First-principles data

At the GAM level, MgPd2O3 (C2/m, monoclinic) shows a mean density of states in a window of roughly ±0.4 eV centred on EF of 0.370 states/eV per atom.